Calculated properties

Task: estimate the HSE result for the (11-20) facet of CuLiClBr (#156) (15.5 Å film).
Answer: calculated band gap 3.59 eV

Q: What does GGA-PBEsol give for PdTiSi<sub>2</sub> (#26)?
A: The compression modulus is 150 GPa.

Task: estimate the AM05 result for Cd substituting for Bi in Bi<sub>2</sub>YO<sub>4</sub>Cl (#123) (25% Cd) (remark: doubtful).
Answer: total spin magnetic moment of the cell 0.063 μB and maximum spin magnetic moment on a single atom 0.012 μB

Q: What does GGA-PBEsol give for V<sub>3</sub>HfSi<sub>4</sub>Ge<sub>4</sub> (#21)?
A: The ρ<sub>calc</sub> is 7.170 g/cm3, the average nearest-neighbor distance is 2.525 Å, the unit cell dimension a is 8.307 Å, the unit cell dimension b is 8.568 Å, the lattice constant c is 4.778 Å and the average distance d<sub>avg</sub> from V to the 10 nearest atoms is 2.667 Å.

Task: estimate the PBE+D3(BJ) result for a sheet of HfZrS4 (P2/m) (2 layers).
Answer: cleavage energy 0.42 J m⁻²

Q: What does PW91 give for IrTiSi<sub>2</sub> (#31)?
A: The electronic DOS in a window of about ±0.2 eV centered on the Fermi energy is 0.529 states/eV per atom.

Q: What does LDA give for the (100) facet of FeB-type hafnium monosilicide (10.2 Å film)?
A: The average nearest-neighbor distance is 2.523 Å, the vertical distance between the film's topmost and bottommost nuclei is 8.567 Å and the shortest interatomic distance is 2.404 Å.

Q: What does PET-MAD-S 1.6 (machine-learned potential) give for the (100) facet of InCuF<sub>4</sub> (#12) (13.7 Å film)?
A: The specific surface energy is 0.96 J m⁻².

Q: What does GGA-PBEsol give for P substituting for As (5-fold site) in tantalum diarsenide (#12) (8.33% P)?
A: The unit cell dimension a is 9.291 Å, the unit cell dimension b is 3.367 Å, the lattice constant c is 7.737 Å, the average of the 5 shortest interatomic distances from the doping site is 2.653 Å and the change in cell volume per atom is -0.864 %.

Task: estimate the GGA-PBE result for the (11-20) facet of dicesium oxide (#166) (10.7 Å film).
Answer: average nearest-neighbor distance 2.720 Å, vertical distance between the film's topmost and bottommost nuclei 8.874 Å and shortest interatomic distance 2.600 Å

Task: estimate the LDA result for a sheet of MoSSe (Pm) (1 layer) (remark: doubtful).
Answer: ionization potential (IP) 6.12 eV

Task: estimate the LDA result for a freestanding sheet of Sn<sub>2</sub>HfSSe<sub>5</sub> (#8) (2 layers) (remark: doubtful).
Answer: conduction band minimum below the vacuum level 5.75 eV

Task: estimate the GGA-PBE result for the (010) facet of ZnMg<sub>2</sub>Si<sub>3</sub>N<sub>6</sub> (#8) (4.6 Å film).
Answer: specific surface energy 1.30 J m⁻²

Q: What does GGA-PBE give for Li2Ag5 (C2/m)?
A: The electronic DOS in a window of about ±0.2 eV centered on the Fermi energy is 0.294 states/eV per atom.

Q: What does GGA-PBE give for PtCo<sub>2</sub>MnFe<sub>4</sub> (#123)?
A: The E<sub>form</sub> is 0.00 eV atom⁻¹.

Q: What does SevenNet-l3i5+D3(BJ) (machine-learned potential) give for Y substituting for Mg in MgZnO2 (Pmc21) (1 in 8)?
A: The substitution energy E<sub>sub</sub> is -0.77 eV.

Task: estimate the r²SCAN result for GaAlNi<sub>2</sub>Na<sub>4</sub>F<sub>14</sub> (#12) (remark: not the ground state).
Answer: E<sub>form</sub> -2.97 eV atom⁻¹

Q: What does revPBE give for a neutral Hf vacancy in ordered Hf<sub>0.5</sub>Zr<sub>0.5</sub>C (#166) (28-atom cell)?
A: The electronic DOS in a window of about ±0.4 eV centered on the Fermi energy is 0.303 states/eV per atom.

Task: estimate the GGA-PBEsol result for the (11-20) facet of ordered Hg<sub>0.5</sub>Cd<sub>0.5</sub> (#166) (3.5 Å film).
Answer: electron work function 3.90 eV

Task: estimate the GGA-PBE result for the (11-20) facet of MgGaAlO<sub>4</sub> (#160) (4.8 Å film).
Answer: calculated band gap 2.69 eV

Task: estimate the rev-vdW-DF2 result for a freestanding sheet of Sn<sub>3</sub>HfS<sub>8</sub> (#164) (1 layer).
Answer: conduction band minimum below the vacuum level 6.22 eV

Task: estimate the optB88-vdW result for the (110) facet of Mo<sub>4</sub>Ti<sub>3</sub> (#12) (8.5 Å film) (remark: doubtful: it includes the strain energy of another functional's geometry).
Answer: specific surface energy 2.72 J m⁻²

Q: What does HSE06@PBE give for the (11-20) facet of AlBN<sub>2</sub> (#160) (7.1 Å film)?
A: The calculated E<sub>g</sub>^dir is 3.596 eV.

Q: What does GGA-PBE give for the (001) facet of Zr<sub>2</sub>HfCN<sub>2</sub> (#71) (9.8 Å film)?
A: The specific surface energy is 2.28 J m⁻².

Q: What does GGA-PBE give for the (010) facet of PtIrSi<sub>2</sub> (#26) (12.2 Å film)?
A: The calculated band gap is 0.00 eV.

Task: estimate the r²SCAN result for hcp Mg (P63/mmc) (remark: doubtful).
Answer: electronic DOS in a window of about ±0.4 eV centered on the Fermi energy 0.340 states/eV per atom

Task: estimate the MACE-MPA-0 (machine-learned potential) result for the (100) facet of monoclinic AlGaO<sub>3</sub> (5.8 Å film).
Answer: specific surface energy 0.58 J m⁻²

When bulk SiC (3C, F-43m) is measured, the band gap is 2.36 eV (298 K).
Q: What does PBE0@PBE give for the (110) facet of 3C-carborundum (4.6 Å film, hydrogen-capped)?
A: The calculated band gap is 4.38 eV.

Task: estimate the PW91 result for Br substituting for Te (6-fold site) in a sheet of diantimony tritelluride (8.33% Br).
Answer: electron work function 3.93 eV

Task: estimate the MACE-MPA-0 (machine-learned potential) result for the (11-20) facet of scandium orthoaluminate (#148) (7.6 Å film).
Answer: specific surface energy 1.39 J m⁻²

Q: What does GGA-PBE give for a thin film exposing the (0001) face of Al<sub>2</sub>Mg (about 7 Å thick ({111} on the underlying cubic axes), with Tl for the outermost Al)?
A: The electronic DOS in a window of about ±0.2 eV centered on the Fermi energy is 0.454 states/eV per atom.

Q: What does vdW-DF-cx give for the (001) surface of TiAl2 (I41/amd) (12.2 Å film)?
A: The electronic DOS in a window of about ±0.2 eV centered on the Fermi energy is 0.481 states/eV per atom.